First-principles data

a dielectric-dependent hybrid+SOC predicts that BiGaO3/PbHf0.5Ge0.5O3 on PbHf0.5Ge0.5O3(001) has a hole barrier from the first layer into the second of 0.073 eV, a calculated first layer's gap of 2.982 eV and a calculated second layer's gap of 3.421 eV.
a dielectric-dependent hybrid+SOC predicts that the β-Al₁.₅In₀.₂₅Ga₀.₂₅O₃–β-AlₓIn₁₋ₓGaO₃ (x = 0.75) heterointerface, (010) orientation, at the in-plane lattice constant of β-Ga₂O₃ (remark: this method failed a lab check: barrier for holes) has a hole barrier from the first layer into the second of -0.170 eV.